DFT results

When ZnCoGaO4 (No. 74) is calculated with r2SCAN, the net spin moment is 0.00 μ_B/atom. We ran r2SCAN on Na3Li3CoO4 (No. 186) and found that its net spin moment is 0.27 μ_B/atom. We ran PBE on isoferroplatinum (Pt3Fe) (remark: not the ground state) and found that its net spin moment is 1.07 μ_B/atom. Experimentally, Pt3Fe (disordered fcc, Fm-3m) has a saturation moment per atom of 1 μB (disordered by cold working, low temperature). We ran PBE on SrRuO3 (I4/mcm) (-2.4% biaxial strain in the (001) plane, other dimensions held) and found that its net spin moment is 0.35 μ_B/atom. In the lab, unstrained SrRuO3 (perovskite) shows a saturation moment per atom of 0.32 μB (approximate, ground state).